{"formula": "MgMnW2O8", "sg": "P2", "case": "1 + 1 superlattice", "xc": "r2SCAN", "remark": "not the ground state", "electron effective mass [m_e]": 1.90}
{"formula": "Na2RhSbSe4", "sg": "P21/m", "case": "2 + 2 superlattice", "xc": "BEEF-vdW", "remark": "doubtful: the gap is so narrow that the bands may be inverted", "electron effective mass [m_e]": 0.50}
{"formula": "trigonal Be1 Ca2 H2 Mg1 Sb2", "sg": "P3m1, no. 156", "case": "periodic 1/1 multilayer", "xc": "PBEsol", "electron effective mass [m_e]": 0.36}
{"formula": "Mg2ZrTiO6", "sg": "R3", "case": "2 + 2 superlattice", "xc": "PBEsol", "electron effective mass [m_e]": 4.00}
{"formula": "monoclinic Ba1 C4 Sr1", "sg": "C2/m, no. 12", "case": "periodic 2/2 multilayer", "xc": "PBEsol", "electron effective mass [m_e]": 0.56}
{"formula": "monoclinic Br1 O2 Sb1 Sr1", "sg": "P2_1/m, no. 11", "xc": "r2SCAN", "electron effective mass [m_e]": 0.94}
{"formula": "tetragonal Au1 Ga1 S2", "sg": "I-42d, no. 122", "xc": "mTASK", "electron effective mass [m_e]": 0.12}
{"formula": "hexagonal Mg1 Pb1 Se1 Te1", "sg": "P6_3mc, no. 186", "xc": "GLLB-SC", "remark": "doubtful", "electron effective mass [m_e]": 0.38}
{"formula": "orthorhombic Cd1 Hg2 Mg1 Se4", "sg": "Pmm2, no. 25", "xc": "HSE06", "electron effective mass [m_e]": 0.09}
{"formula": "Be4IrAl", "sg": "F-43m", "xc": "PBEsol", "electron effective mass [m_e]": 0.21}
{"formula": "RbKO2", "sg": "Aem2", "case": "1 + 1 superlattice", "xc": "r2SCAN", "electron effective mass [m_e]": 1.01}
{"formula": "monoclinic Ba1 Bi2 Ca1 H2 Zn2", "sg": "Pm, no. 6", "case": "periodic 2/2 multilayer", "xc": "r2SCAN", "electron effective mass [m_e]": 0.07}